Compound	Symmetry	Method	Formation energy per atom [eV per atom]
cubic Cu3AgI4	P-43m	DFT (PBEsol)	-0.29
orthorhombic ordered Ta0.5Nb0.5W6	Cmmm	PET-MAD-S 1.6 (machine-learned potential)	-0.03